With AM05, we obtain for Sn5Mg (Cmmm, orthorhombic) an E_f of -0.05 eV/atom.

Calculations on CuHgSe2 (P3m1, trigonal) with PBEsol yield an E_f of -0.10 eV/atom.

Calculations on La2AlSbTe6 (Cm) with rVV10 yield an E_f of -0.79 eV/atom.

Calculations on Al6Ga3ZrHf2 (Fmmm, orthorhombic) with vdW-DF2 (remark: doubtful: it includes the strain energy of another functional's geometry) yield an E_f of -0.31 eV/atom.